Calculated properties

FrUTaO$_{6}$ [P4$_{1}$], non-spin-polarized by DFT-r2SCAN => B$_{0}$ 83 GPa
MnNiAsP [P3m1] by DFT-r2SCAN => maximum local magnetic moment 3.10 Bohr magnetons, magnetic polarization J 0.00 T, magnitude of the spin polarisation P at the Fermi energy 0.0 %, E(lowest non-FM order) − E(FM) -45 meV per magnetic atom
YNb$_{7}$Zn$_{2}$ [P4/mmm] by anisotropic Eliashberg theory in r2SCAN => anisotropic Migdal–Eliashberg critical temperature T$_{c}$ calculated with r²SCAN 16.1 K
Fe2Al [P-3m1] by DFT-r2SCAN => total magnetic moment per atom 1.6 Bohr magnetons per atom